* HfO2 (polar orthorhombic, No. 29) doped with Gd and Ta on 12.5% and 12.5% of the cation sites respectively, stress-free, one quasi-random Hf24Gd4Ta4O64 cell, uniform polarization reversal through the tetragonal structure: r2SCAN+rVV10 (remark: not checked against measurements) switching barrier 52.1 meV per formula unit, energy of the reversed state relative to the start, with the dopants left in place -3.8 meV per formula unit, spontaneous polarization (half the charge switched along c) 53.1 μC/cm²
* Mg-doped wurtzite ZnO with Mg on 50% of cation sites, (0001) film at +3% biaxial strain, one quasi-random Zn24Mg24O48 cell, uniform polarization reversal through the layered hexagonal structure: DFT (PBEsol) (remark: not checked against measurements) switching barrier 33.6 meV per formula unit, energy of the reversed state relative to the start, with the dopants left in place 0.1 meV per formula unit
* vacancy-compensated Zn-doped Pca2₁ ZrO2, Zn on 3.12% of cation sites and vacancies on 1.56% of O sites, stress-free, one quasi-random Zr31ZnO63 cell, uniform polarization reversal with oxygen crossing the cation planes, through Pbcm: r2SCAN+rVV10 (remark: not checked against measurements) switching barrier 122.6 meV per formula unit, energy of the reversed state relative to the start, with the dopants left in place 0.0 meV per formula unit, spontaneous polarization (half the charge switched along c) 66.0 μC/cm²
* polar orthorhombic (Pca2_1) ZrO2, Si on 3.12% of cation sites, uncompensated O vacancies on 1.56% of O sites, stress-free, one quasi-random Zr31SiO63 cell, uniform polarization reversal with the polar and spacer layers swapping roles: HSE06 on r2SCAN+rVV10 geometries (remark: not checked against measurements) switching barrier 34.4 meV per formula unit
* polar orthorhombic ZrO2 (No. 29) with Y on 6.25% of cation sites, filling adjacent cation planes perpendicular to the b axis one after another, and compensating vacancies on 1.56% of O sites, stress-free, Zr30Y2O63 cell, uniform polarization reversal with the polar and spacer layers swapping roles: DFT (r2SCAN) (remark: not checked against measurements) switching barrier 27.9 meV per formula unit, energy of the reversed state relative to the start, with the dopants left in place 9.3 meV per formula unit, spontaneous polarization (half the charge switched along c) 46.0 μC/cm²
* Pca2_1 ZrO2:Nb with 12.5% Nb and 3.12% charge-compensating vacancies, both on the cation sublattice, stress-free, one quasi-random Zr27Nb4O64 cell, uniform polarization reversal through the tetragonal structure: DFT (r2SCAN) (remark: not checked against measurements; the tetragonal structure is distorted) switching barrier 37.3 meV per formula unit, energy of the reversed state relative to the start, with the dopants left in place 5.0 meV per formula unit, spontaneous polarization (half the charge switched along c) 51.4 μC/cm²
* vacancy-compensated Al-doped Pca2₁ Hf0.5Zr0.5O2, Al on 6.25% of cation sites and vacancies on 1.56% of O sites, (111) film at +1% biaxial strain, one quasi-random Hf15Zr15Al2O63 cell, uniform polarization reversal with oxygen crossing the cation planes, through Pbcm: DFT-LDA (remark: not checked against measurements) switching barrier 148.3 meV per formula unit, energy of the reversed state relative to the start, with the dopants left in place 14.6 meV per formula unit, spontaneous polarization (half the charge switched along c) 72.4 μC/cm²
* vacancy-compensated In-doped Pca2₁ HfO2, In on 18.8% of cation sites and vacancies on 4.69% of O sites, stress-free, one quasi-random Hf26In6O61 cell, lowest unconstrained path found for polarization reversal in 32 formula units: r2SCAN+rVV10 (remark: not checked against measurements) switching barrier 45.6 meV per formula unit
* Y-doped wurtzite GaN with Y on 33.3% of cation sites, (0001) film at -1% biaxial strain, one quasi-random Ga32Y16N48 cell, lowest unconstrained path found for polarization reversal in 48 formula units: HSE06 on r2SCAN+rVV10 geometries (remark: not checked against measurements) switching barrier 47.9 meV per formula unit
* polar Pca2₁ phase of Hf0.5Zr0.5O2 with 6.25 cat.% Ti, (001) film at +1% biaxial strain, one quasi-random Hf15Zr15Ti2O64 cell, lowest unconstrained path found for polarization reversal in 32 formula units: HSE06 on r2SCAN+rVV10 geometries (remark: not checked against measurements; the path passes a structure below both polar states) switching barrier 10.9 meV per formula unit
* polar orthorhombic (Pca21) ZrO2 with Sr on 3.12% of the cation sites and compensating vacancies on 1.56% of the O sites, (001) film at +3% biaxial strain, one quasi-random Zr31SrO63 cell, lowest unconstrained path found for polarization reversal in 32 formula units: HSE06 on r2SCAN+rVV10 geometries (remark: not checked against measurements; the path passes a structure below both polar states; its saddle is one of uniform reversal) switching barrier 2.9 meV per formula unit
* (Ca, V)-codoped w-AlN with Ca on 16.7% and V on 8.33% of cation sites, stress-free, one quasi-random Al36Ca8V4N48 cell, lowest unconstrained path found for polarization reversal in 48 formula units: HSE06 on r2SCAN+rVV10 geometries (remark: not checked against measurements) switching barrier 71.7 meV per formula unit